With HSE06+rVV10 on r²SCAN+rVV10 geometries, we obtain for Nb single atom + 2 V_Se2 (adjacent columns) in free-standing 1H-MoSe2 monolayer (remark: the same calculation in r2SCAN+rVV10 missed its lab check; at its deepest site the atom has taken the place of one Mo, which it pushed off) an adsorption energy at the most stable site, relative to the isolated atom (positive = bound) of 6.80 eV and a relative energy of the deepest site (zero: adatom on pristine sheet) of -4.53 eV.
Calculations on a vacant gallium site adjacent to substitutional tin on the gallium site in beta-gallium(III) oxide (C2/m) (charge 0, spin 1, on the Ga site with 4 O at a mean 1.84 Å and the Ga site with 4 O at a mean 1.84 Å, about C2h symmetry, nucleus: Ga with 6 O at 1.92 to 2.08 Å, 1.98 Å from the atom with the most spin, mean of 4 alike) with DD-PBE0 on HSE06 geometries yield a ⁶⁹Ga quadrupole coupling constant of 12.5 MHz and a spin density integrated over the atom's Voronoi cell of -0.006 electrons.
Calculations on the reaction H2O(g) → OH* + H* (dissociative adsorption) at two neighbouring top atoms (bare C and bare C) on diamond (111) (H-terminated apart from the reacting site) (surface cell area 0.88 nm²) with transition-state theory on RPBE//r²SCAN+rVV10 (remark: r2SCAN+rVV10 missed its lab check on barriers; a spin crossing wasn't calculated; a structure isn't fully relaxed; its electronic state is in doubt) yield a log10 r (r in s⁻¹ per free site), from the gas phase at 1 Torr and 700 °C of 1.8, a log10 r (r in s⁻¹ per free site), from the gas phase at 1 Torr and 900 °C of 2.1 and a log10 r (r in s⁻¹ per free site), from the gas phase at 1 Torr and 1100 °C of 2.4.
Calculations on a Zn atom (bonded to 2 C, and to 2 O of the surface) of intact adsorbed ZnEt2 on bare m-ZrO2(-111) surface (surface coverage 0.75 nm⁻²) with r²SCAN ΔSCF on r²SCAN+rVV10 geometries (remark: not checked against measurements) yield a ΔBE of Zn 2p3/2 vs. 2-fold C-coordinated Zn in gas-phase Zn(C2H5)2 of -2.20 eV, an initial-state part of the Zn 2p3/2 shift (relative to Zn bonded to 2 C in gaseous ZnEt2) of -0.74 eV and a final-state (screening) part of the Zn 2p3/2 shift (relative to Zn bonded to 2 C in gaseous ZnEt2) of -1.46 eV.
Calculations on substitutional zirconium on the lead site in tetragonal PTO (P4mm) with HSE06 (remark: less sure for a partly filled d or f shell; the host's gap is unsure) yield an E_CBM - E(+/2+) of 0.39 eV.
Calculations on an O atom (bonded to 2 In and 1 Zn; to 2 In and 2 Zn without the defect; 2.94 Å from the defect) at interstitial H (charge -1; as a hydroxyl; nearest metals Zn at 2.5 Å, Zn at 2.5 Å, In at 2.7 Å, In at 2.9 Å and Zn at 3.0 Å) in non-crystalline In-Zn oxide of metal composition In:Zn = 1:2 with r²SCAN (remark: not checked against measurements; a learned potential made the glass; it may ionize in a larger cell; metals trap two of the electrons, and in HSE06 such forms are almost never as stable as charge +1; includes a lasting rearrangement of the glass; without the cell's charged background, about 0.2 eV higher per unit of positive charge; with the core hole its sign may differ) yield an initial-state O 1s core-level shift (CLS) from the mean O binding energy in the defect-free film of -0.38 eV and an O 1s binding energy shift in the initial-state approximation, relative to the same atom without the defect of -0.46 eV.
Calculations on one Rh atom on free-standing pristine monolayer 1T-PtSe2 with RPBE on r²SCAN+rVV10 geometries (remark: the same calculation in r2SCAN+rVV10 missed its lab check; may not be converged; at its deepest site the atom has taken the place of one Pt, which it pushed off) yield an adsorption energy at the most stable site, relative to the isolated atom (positive = bound) of 2.81 eV.
With RPBE//rev-vdW-DF2, we obtain for the reaction Cu(acac)2* → Cu(CH3C(O)CHC(CH2)O)(acac)* + H* on Al-terminated θ-CuAl2(001) precovered with 2.7 CH3CH(CH2)CH3 per nm² (1.83 nm² cell, acac: acetylacetonate) (remark: the surface itself rearranges; the layer rearranges into a higher form than its reference, and a lower one may exist; the search may have missed a lower arrangement of the layer; the clean surface was searched harder than the layer) a TS energy shift, covered minus clean surface, gas-referenced of 2.29 eV.
With rev-vdW-DF2, we obtain for atomic F on the Cu(100) surface (the most weakly bound atom of an adsorbed layer of 5.1 F atoms/nm² (3 per cell), with the others left on the surface, most stable site) a maximum displacement d_max of any host atom in response to all F in the supercell of 0.12 Å and a total strain energy of the substrate in the simulation cell, arising from all its F atoms of 0.14 eV.
With G0W0@ωB97X-D3(BJ)//ωB97X-D3(BJ), we obtain for gaseous Ge(GeH3)Cl3 (name: trichloro(germyl)germane) (remark: not checked against measurements) a binding energy of occupied level 9, counted from the highest, with levels of like energy grouped of 25.0 eV and a binding energy of occupied level 10, counted from the highest, with levels of like energy grouped of 26.1 eV.
With r²SCAN+rVV10, we obtain for the reaction Si-H + H2S → Si-SH + H2 of one molecule with one Si-H bond in hydrogenated amorphous silicon (a-Si:H) containing 10% hydrogen (H12Si108 supercell) (at one 1.49 Å bond picked as typical, with the attacked Si bonded to 2 H and 2 Si, and the leaving H to 1 Si, in the product) (remark: a learned potential made the glass) a Si–S distance (attacked atom to the molecule's S) of 2.15 Å.
With HSE06 on r²SCAN geometries, we obtain for the O atom (of those within 4 Å) whose 1s level changes most at an O vacancy holding one H (charge +1) in amorphous In-Ga-Zn-O (In:Ga:Zn = 1:3:2) (remark: such values missed their lab check; a learned potential made the glass; some sites include a lasting rearrangement of the glass) a 24-site mean of the magnitude of C_Q = eQV_zz/h for O-17 of 4.30 MHz, a lowest absolute value of C_Q(¹⁷O) across 24 sites of 1.38 MHz, a maximum magnitude of the ¹⁷O quadrupolar coupling constant C_Q over 24 sites of 6.61 MHz, a spread (1 s.d.) in the absolute value of the nuclear quadrupole coupling constant C_Q of ¹⁷O among 24 sites of 1.51 MHz and a mean magnitude of the ¹⁷O quadrupolar coupling constant C_Q over the 6 sites coordinated by 2 Ga and 1 Zn of 5.28 MHz.
With PBEsol + non-self-consistent spin-orbit coupling on rescaled r²SCAN geometries, we obtain for a free-standing 0.83 nm thick (10-10) film of Al3Ir (P63/mmc) (7 atomic layers, both faces Al-terminated, 300 K, current along [1-210]) (remark: not checked against measurements) a ballistic Landauer conductance per unit width at μ − E_F = -0.2 eV of 4.53 G₀/nm, a ballistic Landauer conductance per unit width at μ − E_F = -0.1 eV of 4.18 G₀/nm, a ballistic Landauer conductance per unit width at μ − E_F = +0.1 eV of 3.14 G₀/nm and a ballistic Landauer conductance per unit width at μ − E_F = +0.2 eV of 3.83 G₀/nm.
With r²SCAN, we obtain for an O atom (bonded to 3 In and 1 Zn; 3.46 Å from the defect) at interstitial H (charge -1; as a hydroxyl; nearest metals Zn at 2.5 Å, Zn at 2.6 Å, In at 2.8 Å, Ga at 3.0 Å and In at 3.2 Å) in amorphous In-Ga-Zn-O (In:Ga:Zn = 2:1:3) (remark: not checked against measurements; a learned potential made the glass; it may ionize in a larger cell; metals trap two of the electrons, and in HSE06 such forms are almost never as stable as charge +1; includes a lasting rearrangement of the glass; without the cell's charged background, about 0.2 eV higher per unit of positive charge; with the core hole its sign may differ) an initial-state O 1s core-level shift (CLS) from the mean O binding energy in the defect-free film of -0.33 eV and an O 1s binding energy shift in the initial-state approximation, relative to the same atom without the defect of -0.34 eV.
Calculations on one Ar atom captured by the N monovacancy in ditantalum nitride (P-31m) (lowest of the inequivalent N sites, Ar coordinated by 4 Ta and 2 N, host Ta relaxed off the lattice sites) with r²SCAN yield a partial charge on argon from Bader analysis of -0.44 e and a Bader atomic volume of argon of 14.1 Å3.
Calculations on the gas-phase protolysis HfF4 + (CH3)2NNH2 → Hf(CH3N(CH3)NH)F3 + HF with PBE0-D3(BJ)//ωB97X-D3(BJ) (remark: the same calculation in ωB97M-V missed its lab check on transition metals' reaction enthalpies) yield a ΔH_rxn at 298 K of 49.7 kJ/mol.
With r²SCAN, we obtain for Mn at the Σ9 (221)[1-10] symmetric tilt grain boundary in bcc Mo (substituting for Mo 0.8 Å from the boundary plane, one solute atom per 0.89 nm²) (remark: this method missed its lab check) an impurity segregation energy with respect to the substitutional position in bulk Mo (negative = attractive) of -0.42 eV.
Calculations on a suspended (0001)-oriented film, 1.08 nm in thickness, of osmium (P6_3/mmc) (slab of 5 atomic layers, ordered Cl adlayer (7.7 atoms/nm²) on the top surface, 300 K, transport along [11-20], projected onto atomic spheres) with r²SCAN (remark: the adsorbed atoms are so close that they probably repel and overlap) yield a relative contribution of adsorbed chlorine to the ballistic conductance of 2.2 %, a G_layer/G_total (ballistic, layer 1 from the top) of 23.6 %, a G_layer/G_total (ballistic, layer 2 from the top) of 15.2 %, a G_layer/G_total (ballistic, layer 3 from the top) of 16.3 %, a G_layer/G_total (ballistic, layer 4 from the top) of 17.4 % and a G_layer/G_total (ballistic, layer 5 from the top) of 25.3 %.
Calculations on Co3 adsorbed on the α-cristobalite SiO2(101) surface with 4.9 Si-H groups per nm² (not reacted with the substrate) with r²SCAN+rVV10 (remark: this method missed its lab check; rests on an intact structure that is metastable against reacting with the surface; the flat form may be barely stable, or a saddle; the heaped form may be barely stable, or a saddle) yield a heaped or upright form energy, taken relative to the flat-lying form of 0.82 eV.
Calculations on an O atom (bonded to 3 In; 2.82 Å from the defect) at an O vacancy (charge +2; the missing O was bonded to 3 In and 1 Ga; nearest metals Ga at 2.2 Å, In at 2.3 Å, In at 2.8 Å and Ga at 3.9 Å) in amorphous In-Ga-Zn-O (In:Ga:Zn = 10:1:1) with r²SCAN (remark: such values missed their lab check; a learned potential made the glass; includes a lasting rearrangement of the glass) yield a ¹⁷O quadrupole coupling constant (C_Q) of -4.74 MHz and an electric field gradient asymmetry parameter of 0.79.
Calculations on Zn interstitial in a-Ru37Ta37N26 (geometry-optimized from the largest cavities, site average) with RPBE on r²SCAN geometries (remark: the same calculation in r2SCAN missed its lab check; a learned potential made the glass; single hops understate the barrier to diffusion) yield an energy barrier of the most facile single hop of 0.96 eV and a saddle-point energy of the lowest-barrier hop relative to bulk Zn of 2.13 eV.
With r²SCAN, we obtain for an extra Rh atom in amorphous GeO2 (charge +1, mean over cells' lowest sites) (remark: this method missed its lab check; a learned potential made the glass) a shortest interatomic distance from Rh of 2.13 Å.
Calculations on ZrO2 + 6.25 at.% Ba + 12.5 at.% Nb (cation basis), orthorhombic Pbca, antipolar (zero pressure, one Zr26Nb4Ba2O64 SQS) with PBEsol (remark: not checked against measurements) yield a smallest pseudocubic lattice constant of 5.051 Å, a median of the three pseudocubic lattice parameters of 5.103 Å and a longest edge of the pseudocubic cell of 5.277 Å.
Calculations on the reaction Si-C + HCl → Si-Cl + H-C of one molecule with one Si-C bond in non-crystalline SiC hydrogenated to 42 at.% H (cell formula Si40C44H60) (reacting bond 1.88 Å long, chosen for a low transition-state energy, attacked atom Si bonded to 3 C and 1 Si, leaving atom C bonded to 2 H and 2 Si, angles 111°, 111° and 112° to the bond) with rev-vdW-DF2 on r²SCAN+rVV10 geometries (remark: not checked against measurements; the glass is a bond-switching model) yield an energy of the pre-reaction complex relative to the gas-phase molecule and the bare glass of -0.31 eV.
Calculations on an extra Se atom at an in-layer interstitial site of free-standing ML 2H-WSe2 at 4% tensile biaxial strain with dielectric-dependent range-separated hybrid r²SCAN (remark: depends on the cell's size; the same atoms are lower as another defect; a charge is only barely stable; such values missed their lab check) yield an E(-/0) - E_VBM of 1.83 eV, an E_CBM - E(-/0) of 0.12 eV and a (0/-1) transition level referenced to vacuum of -4.02 eV.
With HSE06, we obtain for an As dangling bond (backed by two Ga and one In) with added Cl near the interface of Al2O3 on In0.5Ga0.5As(110) (1.0 Å into the In0.5Ga0.5As from interface 2, the lower (110) face of In0.5Ga0.5As against Al2O3) (remark: one site in one model; one charge is only metastable; a lower structure may be missing; the passivant also bonds to other atoms; the passivant doesn't stay bonded at the defect; the defect moves or rebonds away from this site; a nearby site is lower; a lower state of another sort isn't counted; this method missed its lab check) an E(0/-1) − E_V, with E_V of In0.5Ga0.5As of 0.97 eV and an E(0/-2) − E_V, with E_V of In0.5Ga0.5As of 0.94 eV.
With HSE06 on r²SCAN geometries, we obtain for an O atom (bonded to 2 Ga and 1 Zn; 3.23 Å from the defect) at an O vacancy holding two H (charge 0; as two H on metals; the missing O was bonded to 1 Ga and 3 Zn; nearest metals Ga at 1.8 Å, Zn at 2.1 Å, Zn at 2.2 Å, Zn at 3.1 Å and Zn at 3.2 Å) in non-crystalline Ga-Zn oxide of metal composition Ga:Zn = 1:2 (remark: such values missed their lab check; a learned potential made the glass; includes a lasting rearrangement of the glass) a ¹⁷O quadrupole coupling constant (C_Q) of 5.56 MHz.
Calculations on the decomposition of surface-bound NH3 to surface-bound NH2 and H on Ru(0001) with 6.9 coadsorbed CH3 per nm² (1.02 nm² surface supercell) with r²SCAN+rVV10//rev-vdW-DF2 (remark: not checked against measurements) yield a ΔE_r (each adsorbed species calculated separately) of 0.17 eV.
Calculations on a short-circuited Cr(110)/Hf0.5Zr0.5O2(001)/Cr(110) capacitor with a polar Pca2_1 film (8 cation monolayers, no alloy disorder, single-domain state, abrupt contacts to bcc Cr strained onto the film, P defined relative to centrosymmetric cubic fluorite) with RPBE on r²SCAN+rVV10 geometries (remark: the same calculation in HSE06 missed its lab check; the electrode is strained by up to 5.4%) yield an electron barrier height for polarization directed away from the interface of 1.46 eV, a φ_Bn at the interface where P points from the film into the electrode of 1.76 eV, a hole Schottky barrier height with polarization pointing away from the interface of 2.70 eV and a Φ_p (P pointing toward the interface) of 2.41 eV.
Calculations on the reaction In* + F* + Hdmae(g) → In(dmae)* + HF(g) (dmae = 2-dimethylaminoethoxide) at a top In atom (originally bonded to 6 F) on InF3 (01-12) (surface unit cell of 1.17 nm²) with r²SCAN+rVV10 (remark: not checked against measurements) yield an energy of reaction for ligand uptake of -0.78 eV.
Calculations on the reaction Co(CH3CH(CH2)NC(CH3)NCH(CH3)CH3)* → Co* + CH3CH(CH2)NC(CH3)NCH(CH3)CH3* on Co/Si-terminated CoSi(100) precovered with 15.4 Si per nm² (1.56 nm² surface supercell) with r²SCAN+rVV10//rev-vdW-DF2 (remark: the same calculation in rev-vdW-DF2 missed its lab check on clean surfaces' barriers; the surface itself rearranges; the layer rearranges into a lower form than its reference; an adsorbed state may be short-lived; the layer is metastable; the slab's lower magnetic state isn't used) yield an E_a of the reverse step, with the products adsorbed apart as the reference of 1.55 eV.
With rev-vdW-DF2, we obtain for subsurface interstitial F under the Rh(100) surface (1.7 F atoms/nm², most stable site 2.15 to 4.3 Å deep) a greatest distance moved by a host atom of 0.50 Å and an elastic energy of the host crystal of 2.86 eV.